Calculated properties

monoclinic Rb2BaThO4 (No. 10); r²SCAN; mean Rb Bader volume: 26.4 Å^3; mean Ba Bader volume: 24.7 Å^3; mean Th Bader volume: 19.2 Å^3; mean O Bader volume: 17.4 Å^3
orthorhombic Ti3Ni2Al (No. 26); r²SCAN; mean Ti Bader volume: 11.1 Å^3; mean Ni Bader volume: 20.5 Å^3; mean Al Bader volume: 12.7 Å^3
tetragonal LaMg2In (No. 123); r²SCAN; mean La Bader volume: 27.5 Å^3; mean Mg Bader volume: 19.1 Å^3; mean In Bader volume: 43.8 Å^3
Au4InSb2 (P-1); r²SCAN; mean Au Bader volume: 23.2 Å^3; mean In Bader volume: 20.0 Å^3; mean Sb Bader volume: 23.7 Å^3
monoclinic Hf3NiPd3As4 (No. 6); r²SCAN; mean Hf Bader volume: 13.7 Å^3; mean Ni Bader volume: 13.4 Å^3; mean Pd Bader volume: 18.2 Å^3; mean As Bader volume: 20.8 Å^3
orthorhombic ZrTa14Nb (No. 65); r²SCAN; mean Zr Bader volume: 14.8 Å^3; mean Ta Bader volume: 18.6 Å^3; mean Nb Bader volume: 17.6 Å^3
hexagonal Fe6ZnGe (No. 187); r²SCAN; mean Fe Bader volume: 11.6 Å^3; mean Zn Bader volume: 12.4 Å^3; mean Ge Bader volume: 15.3 Å^3
CaSc2O4 (Cmcm); r²SCAN; mean Ca Bader volume: 11.2 Å^3; mean Sc Bader volume: 8.4 Å^3; mean O Bader volume: 13.7 Å^3
orthorhombic RbCe2Se6 (No. 71); r2SCAN+rVV10; mean Rb Bader volume: 28.1 Å^3; mean Ce Bader volume: 19.4 Å^3; mean Se Bader volume: 32.6 Å^3
trigonal Zr4As3P (No. 164); r²SCAN; mean Zr Bader volume: 14.3 Å^3; mean As Bader volume: 26.3 Å^3; mean P Bader volume: 23.7 Å^3
hexagonal TiCuSi (No. 189); r²SCAN; mean Ti Bader volume: 10.5 Å^3; mean Cu Bader volume: 13.2 Å^3; mean Si Bader volume: 17.3 Å^3
orthorhombic Ba4CaMg3 (No. 47); r²SCAN; mean Ba Bader volume: 38.8 Å^3; mean Ca Bader volume: 41.0 Å^3; mean Mg Bader volume: 53.9 Å^3
CaPtIn2 (Cmcm); r²SCAN; mean Ca Bader volume: 14.3 Å^3; mean Pt Bader volume: 28.0 Å^3; mean In Bader volume: 24.2 Å^3
orthorhombic Sc5SbS4 (No. 71); r²SCAN; mean Sc Bader volume: 11.2 Å^3; mean Sb Bader volume: 33.6 Å^3; mean S Bader volume: 25.8 Å^3
La2Rh3Bi5 (Cmc21); r2SCAN+rVV10; mean La Bader volume: 22.6 Å^3; mean Rh Bader volume: 21.7 Å^3; mean Bi Bader volume: 26.7 Å^3
trigonal BaCu2GeS4 (No. 152); r²SCAN; mean Ba Bader volume: 25.4 Å^3; mean Cu Bader volume: 15.1 Å^3; mean Ge Bader volume: 13.3 Å^3; mean S Bader volume: 26.0 Å^3